Simulation summary

compound & symmetry & functional & result \\
\hline
Ni$_3$AlO$_6$ & P2$_1$/m, monoclinic & r2SCAN meta-GGA & compression modulus 144 GPa \\
BiSc$_3$Te$_2$ & R$\bar{3}$m, rhombohedral & r2SCAN meta-GGA & G 38 GPa; Young's modulus (Y) 95 GPa \\